compound, symmetry, method, result
CoAsTe, "Pmn21, #31", DFT (r2SCAN), average Bader volume of Co 11.8 Å³; average Bader volume of As 19.6 Å³; average Bader volume of Te 23.8 Å³
HfAu2, "I4/mmm, #139", DFT (r2SCAN), average Bader volume of Hf 13.1 Å³; average Bader volume of Au 21.0 Å³
C8H10N4NiO6, "P21/c, #14", r2SCAN+rVV10, average Bader volume of Ni 9.0 Å³; average Bader volume of C 8.9 Å³; average Bader volume of O 15.6 Å³; average Bader volume of N 11.4 Å³; average Bader volume of H 3.3 Å³
SrNiRhAs2, "I-4m2, #119", DFT (r2SCAN), average Bader volume of Sr 18.9 Å³; average Bader volume of Ni 13.6 Å³; average Bader volume of Rh 18.9 Å³; average Bader volume of As 22.7 Å³